{"compound": "Li2GeWO6", "space_group": "R-3", "system": "(11-20) surface, 7.6 Å film", "method": "PBE", "electron affinity [eV]": 5.3}
{"compound": "AlP", "space_group": "R-3m", "system": "(0001) surface, 6.6 Å film", "method": "revTPSS", "electron affinity [eV]": 3.2}
{"compound": "nadorite (PbSbO2Cl)", "system": "(100) slab, 8.5 Å thick film", "method": "r2SCAN+rVV10", "electron affinity [eV]": 4.4}
{"compound": "black As", "system": "nanosheet, 1 ML", "method": "r2SCAN+D4", "electron affinity [eV]": 3.8}